First-principles data

formula & space group & method & result \\
\hline
Y2Ni4ZnGe3 & P-4m2 & r2SCAN & elastic stiffness constant C$_{11}$ 216 GPa; elastic stiffness constant C$_{12}$ 59.4 GPa; elastic stiffness constant C$_{13}$ 115 GPa; elastic stiffness constant C$_{33}$ 183 GPa; elastic stiffness constant C$_{44}$ 59.8 GPa; elastic stiffness constant C$_{66}$ 35.8 GPa \\
C22H46N6S2 & P-1 & r²SCAN+rVV10 & elastic stiffness constant C$_{44}$ 7.9 GPa; elastic stiffness constant C$_{55}$ 4.9 GPa; elastic stiffness constant C$_{66}$ 8.7 GPa; elastic stiffness constant C$_{14}$ -2.9 GPa; elastic stiffness constant C$_{15}$ -4.5 GPa; elastic stiffness constant C$_{16}$ 9.3 GPa \\
La3Mg2Pt3In & Amm2 & r2SCAN & elastic stiffness constant C$_{11}$ 121 GPa; elastic stiffness constant C$_{12}$ 69.7 GPa; elastic stiffness constant C$_{13}$ 72.5 GPa; elastic stiffness constant C$_{22}$ 109 GPa; elastic stiffness constant C$_{23}$ 54.4 GPa; elastic stiffness constant C$_{33}$ 112 GPa \\
Pd$_{4}$S & P$\bar{4}$2$_{1}$c & r2SCAN & elastic stiffness constant C$_{11}$ 228 GPa; elastic stiffness constant C$_{12}$ 122 GPa; elastic stiffness constant C$_{13}$ 130 GPa; elastic stiffness constant C$_{33}$ 197 GPa; elastic stiffness constant C$_{44}$ 32.7 GPa; elastic stiffness constant C$_{66}$ 43.9 GPa \\
Rb2Co(SeO4)2·6H2O & P21/c & r²SCAN+U & elastic stiffness constant C$_{11}$ 36.0 GPa; elastic stiffness constant C$_{12}$ 19.8 GPa; elastic stiffness constant C$_{13}$ 22.4 GPa; elastic stiffness constant C$_{22}$ 42.2 GPa; elastic stiffness constant C$_{23}$ 15.6 GPa; elastic stiffness constant C$_{33}$ 42.5 GPa \\
Rb$_{2}$MoO$_{2}$S$_{2}$ & C2/c & r²SCAN+rVV10 & elastic stiffness constant C$_{11}$ 30.0 GPa; elastic stiffness constant C$_{12}$ 16.2 GPa; elastic stiffness constant C$_{13}$ 8.0 GPa; elastic stiffness constant C$_{22}$ 45.6 GPa; elastic stiffness constant C$_{23}$ 16.0 GPa; elastic stiffness constant C$_{33}$ 42.4 GPa \\
FeRh$_{6}$Ga$_{5}$ & Cmmm & r2SCAN & elastic stiffness constant C$_{11}$ 338 GPa; elastic stiffness constant C$_{12}$ 139 GPa; elastic stiffness constant C$_{13}$ 171 GPa; elastic stiffness constant C$_{22}$ 329 GPa; elastic stiffness constant C$_{23}$ 171 GPa; elastic stiffness constant C$_{33}$ 301 GPa \\
EuTl$_{3}$ & P6$_{3}$/mmc & r2SCAN & elastic stiffness constant C$_{11}$ 42.3 GPa; elastic stiffness constant C$_{12}$ 32.2 GPa; elastic stiffness constant C$_{13}$ 32.5 GPa; elastic stiffness constant C$_{33}$ 59.9 GPa; elastic stiffness constant C$_{44}$ 12.9 GPa \\
LaY2InC & P4/mmm & r2SCAN & elastic stiffness constant C$_{11}$ 156 GPa; elastic stiffness constant C$_{12}$ 44.2 GPa; elastic stiffness constant C$_{13}$ 27.7 GPa; elastic stiffness constant C$_{33}$ 140 GPa; elastic stiffness constant C$_{44}$ 47.6 GPa; elastic stiffness constant C$_{66}$ 66.9 GPa \\
FeRh$_{2}$Se$_{4}$ & Cm & r2SCAN & elastic stiffness constant C$_{44}$ 37.8 GPa; elastic stiffness constant C$_{55}$ 35.3 GPa; elastic stiffness constant C$_{66}$ 42.1 GPa; elastic stiffness constant C$_{15}$ -1.7 GPa; elastic stiffness constant C$_{25}$ 12.2 GPa; elastic stiffness constant C$_{35}$ 10.0 GPa \\
Ta$_{4}$BSe$_{5}$ & C2/m & r2SCAN & elastic stiffness constant C$_{44}$ 56.3 GPa; elastic stiffness constant C$_{55}$ 43.4 GPa; elastic stiffness constant C$_{66}$ 50.5 GPa; elastic stiffness constant C$_{15}$ 3.0 GPa; elastic stiffness constant C$_{25}$ -11.7 GPa; elastic stiffness constant C$_{35}$ -17.6 GPa \\
CaIrPt & Imma & r2SCAN & elastic stiffness constant C$_{11}$ 274 GPa; elastic stiffness constant C$_{12}$ 105 GPa; elastic stiffness constant C$_{13}$ 146 GPa; elastic stiffness constant C$_{22}$ 269 GPa; elastic stiffness constant C$_{23}$ 108 GPa; elastic stiffness constant C$_{33}$ 236 GPa \\